Simulation summary

Within DFT-r2SCAN, an O atom (bonded to 2 In, 1 Ga and 1 Zn; to 2 In and 1 Ga without the defect; 2.85 Å from the defect) at interstitial H (charge -1; as a hydroxyl; nearest metals In at 2.4 Å, Zn at 2.5 Å, Ga at 2.6 Å, Zn at 2.9 Å and In at 3.0 Å) in amorphous InGaZnO4 (remark: not checked against measurements; a learned potential made the glass; the structure isn't a minimum in HSE06; it may ionize in a larger cell; metals trap two of the electrons, and in HSE06 such forms are almost never as stable as charge +1; without the cell's charged background, about 0.2 eV higher per unit of positive charge; with the core hole its sign may differ) is found to have an initial-state O 1s binding-energy shift (relative to its element's mean in the defect-free film) of -0.62 eV and an initial-state O 1s binding-energy shift (relative to the same atom without the defect) of -0.27 eV.